Calculated properties

Calculations on tetragonal Hf2ZrTiO8 (P-4m2) (superlattice period 1 + 1) with HSEsol yield a calculated energy band gap of 3.79 eV.
Calculations on an atomically thin sheet of niobium disulphide (double layer, interlayer rotation 180°, S–S eclipsed across the interface) with rev-vdW-DF2 yield an a-axis length of 3.323 Å, an average distance from each atom to its closest neighbor of 2.476 Å, a vertical height h between the lowest and highest atoms of 9.656 Å and a centre-to-centre interlayer spacing of 6.519 Å.
Calculations on monoclinic Pd2BiAsBr2 (P2_1) with PW91 (remark: doubtful: it includes the strain energy of another functional's geometry) yield a formation energy from the elements of -0.24 eV/atom.
Calculations on an atomically thin sheet of WSeTe (bilayer, 180° twist, Te on top of W) with optB88-vdW yield an interlayer binding energy of the bilayer of 0.392 J m-2.
Calculations on SnGe2 (Imma) with PBE yield a density of electronic states g(E) within roughly 0.4 eV on either side of the Fermi level of 0.121 states/eV per atom.
Calculations on trigonal GaInNAs (P3m1) with PET-OMat-S (machine-learned potential) yield a formation energy from the elements of 0.18 eV/atom.
With PBEsol, we obtain for orthorhombic IrPd (Pmmm) (superlattice period 3 + 3) a mean interatomic distance between iridium and its 12 nearest neighbouring atoms of 2.710 Å.
Calculations on hexagonal CoFe (P-6m2) with r2SCAN yield a density of electronic states g(E) within roughly 0.4 eV on either side of the Fermi level of 1.084 states/eV per atom and a spin polarization near the Fermi level of -79.12 %.